crystal & case & functional & remark & result \\
\hline
a-SiO$_2$ (4.1 OH/nm²) & reaction [C8H18O3P]* + Mo(CO)6 → [C8H18O3P]Mo(CO)5* + CO at a full inhibitor layer of octylphosphonic acid (bound by OctPO3H2 + OH* → PC8H18O3* + H2O; 4.1 per nm²), surface cell area 1.45 nm² & HSE06-D3(BJ)//r2SCAN+rVV10 & not checked against measurements; one patch of a glass that a learned potential made; the slab has a lower form & reaction energy with the products still adsorbed, referenced to the separated reactants 2.80 eV; overall reaction energy, separated reactants to separated products 2.44 eV \\
Ru(chd)(CO)$_2$*-decorated amorphous Ta$_2$O$_5$ (4.7 OH per nm²), made by Ru(chd)(CO)$_3$ → Ru(chd)(CO)$_2$* + CO & reaction Ru(chd)(CO)2* + H2 → Ru(chd)(CO)2(H2) (which leaves the surface), surface cell area 1.27 nm² & HSE06-D3(BJ)//r2SCAN+rVV10 & not checked against measurements; one patch of a glass that a learned potential made; the precursor's own reaction is doubtful; the slab has a lower form & reaction energy with the products still adsorbed, referenced to the separated reactants -0.30 eV; overall reaction energy, separated reactants to separated products 0.87 eV; by-product desorption energy 1.17 eV \\
aminated monoclinic HfO2(001), with 3.8 bridging NH2 and 3.8 bridging OH per nm² & reaction N-H* + HfCl4 → N-HfCl3* + HCl, 1.06 nm² cell & HSE06-D3(BJ)//r2SCAN+rVV10 & not checked against measurements; the slab has a lower form & reaction energy with the products still adsorbed, referenced to the separated reactants -1.70 eV; overall reaction energy, separated reactants to separated products -1.26 eV; by-product desorption energy 0.45 eV \\
1 ML H(fcc)/Co(0001) & reaction MoCl5 → MoCl4* + Cl*, surface cell area 0.84 nm² & rev-vdW-DF2//r2SCAN+rVV10 & not checked against measurements; a product has no bond to the surface, and might desorb & reaction energy with the products still adsorbed, referenced to the separated reactants 0.15 eV \\
ZnO(0001) (wurtzite, hydroxylated, bridging OH 5.6/nm²) & reaction Mo(CO)6 → Mo(CO)5* + CO, surface cell area 1.08 nm² & ωB97M-V//r2SCAN+rVV10 & not checked against measurements; the polar slab has an unscreened field & reaction energy with the products still adsorbed, referenced to the separated reactants -0.43 eV; overall reaction energy, separated reactants to separated products -0.18 eV; by-product desorption energy 0.26 eV \\
bare Cu(111) & reaction Ta(NtBu)(NMe2)3 → C10H26N4Ta* + H* (by C-H scission; Ta(NtBu)(NMe2)3 = (tert-butylimido)tris(dimethylamido)tantalum) at a full inhibitor layer of aniline (bound by aniline → C6H6N* + ½ H2; 5.4 per nm²), less one molecule per cell,, 1.48 nm² cell & optB88-vdW//r2SCAN+rVV10 & not checked against measurements; a product has no bond to the surface, and might desorb & reaction energy with the products still adsorbed, referenced to the separated reactants 0.03 eV \\
β-Si$_3$N$_4$(0001) with mixed OH/NH termination (6.0 and 6.0 groups per nm², respectively) & reaction O-H* + Mo(PhEt)2 → O-Mo(PhEt)(PhEt·H)* (Mo(PhEt)2 = bis(ethylbenzene)molybdenum), surface cell area 1.50 nm² & r2SCAN+rVV10 & not checked against measurements; the slab has a lower form & reaction energy with the products still adsorbed, referenced to the separated reactants -0.37 eV \\
amorphous InGaZnO4 with 6.9 OH per nm² & reaction O-H* + MoOCl4 → O-MoOCl3* + HCl, 1.16 nm² cell & rev-vdW-DF2//r2SCAN+rVV10 & not checked against measurements; one patch of a glass that a learned potential made; other bonds change too; the slab has a lower form & overall reaction energy, separated reactants to separated products -1.27 eV \\
pristine Ru(0001) & reaction Rh(acac)3 → Rh(acac)2* + acac* (Rh(acac)3 = tris(acetylacetonato)rhodium), surface cell area 1.57 nm² & rev-vdW-DF2//r2SCAN+rVV10 & not checked against measurements & reaction energy with the products still adsorbed, referenced to the separated reactants -3.72 eV \\
amorphous MoO3 with 4.1 OH per nm² (a model of molybdenum's native oxide), carrying the product of Ru(chd)(CO)3 → Ru(chd)(CO)2* + CO & reaction Ru(chd)(CO)2* + H2 → RuH(chd)(CO)2* + H* (with that H on an atom that held the fragment), surface cell area 1.46 nm² & HSE06-D3(BJ)//r2SCAN+rVV10 & not checked against measurements; its electronic state is in doubt; one patch of a glass that a learned potential made; the precursor's own reaction is doubtful & reaction energy with the products still adsorbed, referenced to the separated reactants -1.20 eV \\
CoSi$_2$(111) terminating in a Si-Co-Si sandwich layer, without adsorbates & reaction MoCl5 → MoCl4* + Cl*, surface cell area 1.10 nm² & rev-vdW-DF2//r2SCAN+rVV10 & not checked against measurements & reaction energy with the products still adsorbed, referenced to the separated reactants -2.64 eV \\
Si0.5Ge0.5(100)-(2×1), with one Cl on each dimer atom & reaction SiH3Cl → SiH3* + Cl* (opening one of the surface's Si-Ge bonds), 1.22 nm² cell & optB88-vdW//r2SCAN+rVV10 & not checked against measurements; one random arrangement of the alloy & reaction energy with the products still adsorbed, referenced to the separated reactants 0.92 eV \\
pristine W(110) & reaction MoF6 → MoF5* + F* at a full inhibitor layer of butylphosphonic acid (bound by BuPO3H2 → PC4H10O3* + ½ H2; 5.4 per nm²), surface cell area 1.48 nm² & optB88-vdW//r2SCAN+rVV10 & not checked against measurements; the inhibitors move aside, over an unknown barrier & reaction energy with the products still adsorbed, referenced to the separated reactants -0.36 eV \\
bare Rh(111) & reaction SiMe3(NMe2) → SiMe3* + NMe2* (SiMe3(NMe2) = (dimethylamino)trimethylsilane), 0.99 nm² cell & RPBE//r2SCAN+rVV10 & not checked against measurements; its electronic state is in doubt; r2SCAN+rVV10's magnetism here may be an artefact & reaction energy with the products still adsorbed, referenced to the separated reactants 0.45 eV \\
OH-terminated wz-CoO(0001), 5.7 bridge-bonded OH per nm², a model for cobalt's native oxide & reaction HfCp2Me2 → Hf(C5H5)2Me* + Me* (HfCp2Me2 = bis(cyclopentadienyl)dimethylhafnium), surface cell area 1.40 nm² & HSE06-D3(BJ)//r2SCAN+rVV10 & not checked against measurements & ΔE$_r$ for forming the adsorbed products from the non-interacting reactants, with the surface annealed -1.57 eV \\
disordered RuO2 layer on Ru(0001), with 3.8 OH per nm² (a model of ruthenium's native oxide) & reaction MoF6 → MoF5* + F*, 1.57 nm² cell & r2SCAN+rVV10 & not checked against measurements; a structure isn't fully relaxed; one patch of a glass that a learned potential made & reaction energy with the products still adsorbed, referenced to the separated reactants -1.07 eV \\
Mo(110)-(2×1)-O (0.5 ML, threefold hollow sites) & reaction Ru(EtCp)2 → C14H17Ru* + H* (by C-H scission, on the surface's metal atoms; Ru(EtCp)2 = bis(ethylcyclopentadienyl)ruthenium) at a full inhibitor layer of butanethiol (bound by BuSH → C4H9S* + ½ H2; 5.0 per nm²), less one molecule per cell,, surface cell area 1.82 nm² & optB88-vdW//r2SCAN+rVV10 & not checked against measurements; the reference layer relaxed to a lower form & reaction energy with the products still adsorbed, referenced to the separated reactants 1.38 eV \\
Cl-terminated Si(100)-(2×1), one Cl per surface dimer atom & reaction Hf(NEtMe)4 → Hf(NEtMe)3* + NEtMe* (opening one of the surface's Si-Si bonds; Hf(NEtMe)4 = tetrakis(ethylmethylamido)hafnium), surface cell area 1.18 nm² & optB88-vdW//r2SCAN+rVV10 & not checked against measurements & reaction energy with the products still adsorbed, referenced to the separated reactants 1.02 eV \\
bare TiN(100) surface & reaction Ru(EtCp)(NC4H4) → C11H12NRu* + H* (by C-H scission, on the surface's metal atoms; Ru(EtCp)(NC4H4) = (ethylcyclopentadienyl)(pyrrolyl)ruthenium) at a full inhibitor layer of bis(dimethylamino)dimethylsilane (bound by SiMe2(NMe2)2 → SiC4H12N* + C2H6N*; 1.1 per nm²), less one molecule per cell,, surface cell area 1.78 nm² & rev-vdW-DF2//r2SCAN+rVV10 & not checked against measurements; its electronic state is in doubt & reaction energy with the products still adsorbed, referenced to the separated reactants -2.14 eV \\
pristine Ir(111) & reaction Ru(EtCp)2 → Ru(EtCp)* + EtCp* (Ru(EtCp)2 = bis(ethylcyclopentadienyl)ruthenium), surface cell area 1.02 nm² & r2SCAN+rVV10 & not checked against measurements & ΔE$_r$ for forming the adsorbed products from the non-interacting reactants, with the surface annealed -3.47 eV \\
a-Al$_2$O$_3$ (7.2 OH/nm²) & reaction O-H* + GaCl3 → O-GaCl2* + HCl at a full inhibitor layer of aniline (bound by aniline + OH* → C6H6N* + H2O; 4.5 per nm²), surface cell area 1.11 nm² & rev-vdW-DF2//r2SCAN+rVV10 & not checked against measurements; one patch of a glass that a learned potential made; the slab has a lower form & reaction energy with the products still adsorbed, referenced to the separated reactants 0.30 eV; overall reaction energy, separated reactants to separated products -0.16 eV \\
a-WO$_3$ with 4.1 OH/nm² (W native oxide model) & reaction O-H* + MoCl5 → O-MoCl4* + HCl at a full inhibitor layer of acetic acid (bound by AcOH + OH* → C2H3O2* + H2O; 3.4 per nm²), less one molecule per cell,, surface cell area 1.46 nm² & r2SCAN+rVV10 & not checked against measurements; a product has no bond to the surface, and might desorb; may be too low, as electrons probably enter the slab's coarsely sampled conduction band; one patch of a glass that a learned potential made & overall reaction energy, separated reactants to separated products 0.46 eV \\
AlN(0001), with NH2 on three in four of the top Al atoms and NH3 on the rest, carrying the product of N-H* + Ru(cymene)(chd) → N-Ru(cymene)(chd·H)* & reaction Ru(cymene)(chd·H)* + H2 → Ru(chd·H)(H2)* + cymene (with the co-reactant's H-H bond parted), 1.00 nm² cell & r2SCAN+rVV10 & not checked against measurements; the polar slab has an unscreened field; the precursor's own reaction is doubtful; the reference surface relaxed to a lower form & reaction energy with the products still adsorbed, referenced to the separated reactants -1.13 eV; overall reaction energy, separated reactants to separated products -0.44 eV; by-product desorption energy 0.68 eV \\
bare cubic TaN(100), distorted & reaction Hf(NMe2)4 → C8H23HfN4* + H* (by C-H scission, on the surface's metal atoms; Hf(NMe2)4 = tetrakis(dimethylamido)hafnium) at a full inhibitor layer of 3-hexyne (bound by hexyne → C6H9* + ½ H2; 3.2 per nm²), 1.54 nm² cell & rev-vdW-DF2//r2SCAN+rVV10 & not checked against measurements; a product has no bond to the surface, and might desorb; its electronic state is in doubt; the ideal slab's distortion is peculiar to this cell & reaction energy with the products still adsorbed, referenced to the separated reactants 0.42 eV \\